First-principles data

Sr3YbMn2O8 (Amm2) | r2SCAN+U | calculated full band gap of the gapped spin channel: 2.82 eV
Co2Hf2Sc (No. 127) | r2SCAN | ρλ along the worst axis: 23.7 ×10⁻¹⁶ Ω m²
Ir9FeTi2 (No. 123) | r2SCAN | ωp: 4.98 eV | Fermi velocity vF (rms): 4.25 ×10⁵ m/s | ρλ: 9.52 ×10⁻¹⁶ Ω m² | minimum plasma frequency: 4.34 eV | largest principal plasma frequency: 5.28 eV | ρ0λ along the best axis: 8.55 ×10⁻¹⁶ Ω m²
ZrCdBi2O6 (No. 146) | r2SCAN shifted to the HSE06 gap + spin-orbit coupling | long-wavelength refractive index: 2.32 | high-frequency dielectric constant: 5.36 | RI at 589 nm: 2.42 | birefringence in the long-wavelength limit: 0.086 | birefringence at 589 nm: 0.112 | Abbe number: 16